| Formula | System | Method | Remark | Result |
|---|---|---|---|---|
| a Si vacancy near the interface of SiO2 on Si0.75Ge0.25(001) strained to Si | 2.2 Å into the Si0.75Ge0.25 from interface 1, at a site bonded to 1 Ge + 3 Si | r²SCAN | one site in one model; one charge is only metastable; includes a wider rearrangement of the stack; the carrier is trapped on other atoms nearby; its rebonding leaves an atom further out short of a bond; not converged with the cell's size; the same calculation in HSE06 missed its lab check | transition level above valence band of Si0.75Ge0.25 (-1/-2) 0.70 eV |
| B_Si near the interface of HfO2/SiO2 on Si-strained Si0.75Ge0.25(001) | 0.0 Å into the Si0.75Ge0.25 from interface 1, its upper (001) face against SiO2 | TASK | one site in one model; one charge is only metastable; includes a wider rearrangement of the stack; the same calculation in HSE06 missed its lab check | transition level above valence band of Si0.75Ge0.25 (+1/0) -1.36 eV |